When an Co(0001) substrate with a pseudomorphic V coating is calculated with PBEsol (remark: the same calculation in r2SCAN+rVV10 missed its lab check on wetting; the program warned about an electronic state), the monolayer binding energy per adatom, relative to atoms in vacuum, for the first ML (> 0 if bound) is 5.63 eV.